Computed values

amorphous In-Ga-Zn oxide (In:Ga:Zn = 1:3:6), Zn atom (neighbours O at 1.98, 2.00 and 2.05 Å; H at 1.62 Å; nearest metal Zn at 3.00 Å; 1.62 Å from the defect) at an O vacancy holding one H (charge -1; as H on metal; the missing O was bonded to 1 Ga and 2 Zn; nearest metals Ga at 1.5 Å, Zn at 1.7 Å, Zn at 1.8 Å, Zn at 2.7 Å and Ga at 3.3 Å) | DFT (r2SCAN) (remark: such values missed their lab check; a learned potential made the glass; metals trap two of the electrons, and in HSE06 such forms are almost never as stable as charge +1) | ⁶⁷Zn C_Q 17.8 MHz | asymmetry parameter of the nuclear quadrupole interaction 0.45
an isolated pair of neutral Te and Hf atoms, lowest electronic state found, relative to the separate atoms | scalar-relativistic CCSD(T) (remark: not checked against measurements; lacks spin-orbit coupling, which matters here) | interatomic potential at 1.8 Å 8.477 eV | interatomic potential at 2 Å 0.506 eV | interatomic potential at 2.2 Å -3.050 eV | interatomic potential at 2.4 Å -4.301 eV
uptake of one C6H6O2 molecule by [As(OH)3](aq) to produce [As(C6H4O2)(OH)](aq) with loss of 2 H2O, ligand, in any protonation state: catecholate | ωB97M-V/C-PCM//B3LYP-D4 with no outer waters (remark: not checked against measurements, and ωB97M-V/SMD's mean absolute error on binding constants is 8.1 log units) | logarithm of the equilibrium constant (log_10 K) at 25 °C 0.5
a-InGaZnO4 model prepared by cooling at 3 K/ps, 24 Zn atoms, defect-free, quenched sample 5 | HSE06 on r2SCAN geometries (remark: such values missed their lab check; a learned potential made the glass) | ⁶⁷Zn C_Q magnitude averaged over all sites 22.5 MHz | mean zinc-67 quadrupolar coupling magnitude C_Q for the 15 atoms with 4 oxygen nearest neighbours 23.7 MHz | mean zinc-67 quadrupolar coupling magnitude C_Q for the 9 atoms with 5 oxygen nearest neighbours 20.6 MHz